Simulation summary

At the hybrid DFT (HSE06) level, a Ta(i) center in baddeleyite-type hafnium oxide (M_tot = 1 μ_B at q = -2, M_tot = 0 μ_B at q = -3) (remark: one charge is never the lowest (negative U)) shows a mass-weighted structural difference ΔQ = (Σ mi ΔR_i²)^½ between charge states -2 and -3 of 5.75 amu^½ Å and a maximum atomic displacement between charge states -2 and -3 of 0.35 Å.
According to hybrid DFT (HSE06), a C(i) center in 4H-silicon carbide (M_tot = 0 μ_B at q = +2, M_tot = 1 μ_B at q = +1) has a mass-weighted structural difference ΔQ = (Σ mi ΔR_i²)^½ between charge states +2 and +1 of 1.07 amu^½ Å and a maximum atomic displacement between charge states +2 and +1 of 0.09 Å.
According to DFT (r2SCAN), interstitial Cd in diamond cubic Si (space group Fd-3m) (net spin 1 μB at charge +1 and 0 μB at charge 0, in a metastable form at charge 0) (remark: one charge is never the lowest (negative U)) has a mass-weighted structural difference ΔQ = (Σ mi ΔR_i²)^½ between charge states +1 and 0 of 0.23 amu^½ Å and a maximum atomic displacement between charge states +1 and 0 of 0.01 Å.
At the hybrid DFT (HSE06) level, a v(Si) center in beta-silicon nitride (M_tot = 0 μ_B at q = -2, M_tot = 1 μ_B at q = -3) shows a mass-weighted structural difference ΔQ = (Σ mi ΔR_i²)^½ between charge states -2 and -3 of 4.00 amu^½ Å and a maximum atomic displacement between charge states -2 and -3 of 0.89 Å.
At the DFT (r2SCAN) level, a Br(O) center in quartz (silica) (space group #154) (M_tot = 1 μ_B at q = 0, M_tot = 0 μ_B at q = -1) shows a mass-weighted structural difference ΔQ = (Σ mi ΔR_i²)^½ between charge states 0 and -1 of 6.87 amu^½ Å and a maximum atomic displacement between charge states 0 and -1 of 0.51 Å.
According to DFT (r2SCAN), Sb on Ga's site in wurtzite GaN (space group P63mc) (net spin 1 μB at charge +1 and 0 μB at charge 0) has a mass-weighted structural difference ΔQ = (Σ mi ΔR_i²)^½ between charge states +1 and 0 of 3.71 amu^½ Å and a maximum atomic displacement between charge states +1 and 0 of 0.64 Å.